First-principles data

| Formula | Space group | Theory | Mass density [g/cm³] | E_coh per atom [eV per atom] | Fermi-level density of states [per eV per atom] |
|---|---|---|---|---|---|
| ScNbNi2P16 | P312 | r2SCAN | 3.96 | 4.10 | 0.15 |